First-principles data

PdTiSi2 (P2_1/m), (010) facet, 7.0-Å-thick slab by PBE+rVV10L (remark: doubtful: it includes the strain energy of another functional's geometry) => surface formation energy 1.60 J/m2
cuprite Cu2O, (111) facet, 9.8-Å-thick slab by PBE+rVV10L (remark: doubtful: it includes the strain energy of another functional's geometry) => surface formation energy 0.93 J/m2
TiTaSi4 (C2/m), (110) surface, 6.9 Å film by WC (remark: doubtful: it includes the strain energy of another functional's geometry) => surface formation energy 2.07 J/m2
AlGaN2 (P4/mmm), (110) facet, 10.4-Å-thick slab by DFT (PBE) (remark: doubtful: it includes the strain energy of another functional's geometry) => surface formation energy 0.91 J/m2